{"compound": "Al diffusion along the coincidence interface between Cu (111) and Ti (0001)", "system": "4:3 lattice match, 30° rotation, strains of -0.6% and -0.6% in Ti", "method": "r2SCAN", "remark": "this method missed its lab check; an idealized interface", "activation energy for diffusion along [-101] (including any defect formation energy) [eV]": 1.53, "activation energy for diffusion along [1-21] (including any defect formation energy) [eV]": 1.53}
{"compound": "gaseous ScCp(SiH3)", "system": "name: (cyclopentadienyl)(silyl)scandium", "method": "ωB97M-V//ωB97X-D3(BJ)", "remark": "not checked against measurements", "adiabatic IP [eV]": 6.09}
{"compound": "amorphous In-Zn oxide (In:Zn = 2:1)", "system": "O atom (neighbours In at 2.04 Å (which has 4 O), In at 2.10 Å (5 O), In at 2.34 Å (5 O), In at 2.47 Å (6 O); 2.39 Å from the defect) at an O vacancy (charge +2; the missing O was bonded to 3 In and 1 Zn; nearest metals In at 2.3 Å, In at 2.3 Å, In at 2.6 Å, Zn at 2.7 Å and In at 3.3 Å), 1 eV broadening, energy scale calibrated to ZnO's measured peak", "method": "r2SCAN with a full core hole", "remark": "such values missed their lab check; a learned potential made the glass; includes a lasting rearrangement of the glass", "X-ray absorption onset E_onset at the O K edge (0.25 Mb criterion) [eV]": 531.46, "centroid energy of the O K-edge absorption spectrum between 528 and 548 eV [eV]": 538.23, "O K-edge NEXAFS peak position (1st of 3) [eV]": 533.4, "O K-edge photoabsorption peak location (no. 2 of 3) [eV]": 536.8, "photon energy at the 3rd of 3 O K-edge absorption maxima [eV]": 547.2}
{"compound": "bare m-ZrO2(-111) surface", "system": "Cl atom (bonded to 2 Zr of the surface) of reacted SiMeCl3 (split into CH3Cl2Si (on O and Zr) and Cl (on Zr)), coverage = 0.75/nm2", "method": "r2SCAN ΔSCF on r2SCAN+rVV10 geometries", "remark": "its lab check passed, but had no case like this; other products may be lower", "Cl 2p3/2 binding energy (referenced to the vacuum level of the adsorbate-free surface, calibrated to one measured line) [eV]": 203.34}
{"compound": "amorphous Ga-Zn-O with Ga:Zn = 1:2", "system": "H atom (of a hydroxyl; nearest O at 0.969 and 2.12 Å; its O has Ga at 1.89 Å (which has 4 O), Zn at 2.03 Å (4 O)) at interstitial H (charge -1; as a hydroxyl; nearest metals Ga at 2.5 Å, Zn at 2.6 Å, Ga at 2.7 Å, Zn at 2.7 Å and Zn at 2.7 Å)", "method": "HSE06 on r2SCAN geometries", "remark": "such values missed their lab check, which had only other elements; a learned potential made the glass; metals trap two of the electrons, and in HSE06 such forms are almost never as stable as charge +1", "²H quadrupolar coupling constant (C_Q) [MHz]": 0.284, "η_Q": 0.07}
{"compound": "gas-phase ligand exchange NiCp(NO) + AlCl3 → NiCl(NO) + AlCpCl2", "method": "r2SCAN-D4//ωB97X-D3(BJ)", "remark": "not checked against measurements; spin-contaminated", "molar reaction enthalpy Δ_rH at T = 298 K [kJ mol⁻¹]": 113.3}
{"compound": "a-InGaZnO (In:Ga:Zn = 1:2:1)", "system": "Zn atom (bonded to 4 O; 3.52 Å from the defect) at an O vacancy (charge 0; the missing O was bonded to 2 Ga and 2 Zn; nearest metals Ga at 1.3 Å, Zn at 1.8 Å, Zn at 2.0 Å, Ga at 2.4 Å and Ga at 3.2 Å)", "method": "LAK on r2SCAN geometries", "remark": "such values missed their lab check; a learned potential made the glass; includes a lasting rearrangement of the glass", "⁶⁷Zn C_Q [MHz]": 12.4}
{"compound": "amorphous hydrogenated silicon carbonitride (a-SiCN:H) containing 21 at.% hydrogen (Si46N32C26H28 model)", "system": "reaction Si-H + HBr → Si-Br + H2 of one molecule with one Si-H bond, at a representative 1.49 Å Si–H bond, with the attacked Si coordinated by 1 H, 1 N and 2 C, and the leaving H by 1 Si", "method": "r2SCAN+rVV10", "remark": "barely checked against measurements; the glass is a bond-switching model; this glass's gap and easiest reactions may be those of defects; probably about 0.2 eV too low, to judge by coupled cluster on molecules", "ΔE‡ (relative to the separated gas molecule and glass) [eV]": 1.71, "E_TS − E(lowest state of the molecule beside the bond) [eV]": 0.37}
{"compound": "excess carbon atom in a-W64B20N16", "system": "single cell, lowest-energy configuration, local environment W (2.12, 2.12, 2.13, 2.13, 2.21, 2.21 Å), no ZPE", "method": "RPBE on rescaled r2SCAN geometries", "remark": "not checked against measurements; a cell of the glass isn't fully settled; a learned potential made the glass", "solution energy per atom at the lowest-energy site, referenced to diamond [eV]": -0.23}
{"compound": "SiN(CH3)2* dissociation to N(CH3)2* and Si* on CoSi2(110) with mixed Co/Si termination", "method": "harmonic transition-state theory on r2SCAN+rVV10//rev-vdW-DF2", "remark": "the same calculation in rev-vdW-DF2 missed its lab check on barriers", "log10 of the forward rate constant in s⁻¹ at 200 °C": -0.9, "log10 of the forward rate constant in s⁻¹ at 300 °C": 1.3, "log10 of the forward rate constant in s⁻¹ at 400 °C": 2.8, "log₁₀(k_−1/s⁻¹), reverse step, per site with θ = 1 for each reacting adsorbate, T = 300 °C": 3.7}
{"compound": "surface reaction CH3C(CH3)C(CH3)CH3_ads → CH3C(CH2)C(CH3)CH3_ads + H_ads on RuAl(110), Al/Ru termination", "method": "RPBE//rev-vdW-DF2", "remark": "not checked against measurements", "energy change of the surface reaction, each species adsorbed on its own [eV]": -0.50}
{"compound": "dissociation of adsorbed cyclo[C(C(CH)(CH3))CHCHC(CH3)(O)CHCH] into cyclo[C(C(CH)(CH3))CCHC(CH3)(O)CHCH]* and H* on Ru(10-11)", "method": "rev-vdW-DF2", "remark": "not checked against measurements", "energy change of the surface reaction, each species adsorbed on its own [eV]": -0.38}